When tetragonal ordered BeSe<sub>0.5</sub>S<sub>0.5</sub> (P-4m2) is calculated with AM05 (remark: doubtful: it includes the strain energy of another functional's geometry), the mixing enthalpy with respect to F-43m BeSe and F-43m BeS is 14.74 meV atom⁻¹.